Simulation summary

Ge₅Si (P3m1, no. 156), at 1 GPa by PET-OMat-S (machine-learned potential) -> cell volume per atom 22.9 A^3/atom
RbCs₄I₃Br₂ (P4/mmm, no. 123) by PET-MAD-S 1.6+D3(BJ) (machine-learned potential) -> cell volume per atom 42.9 A^3/atom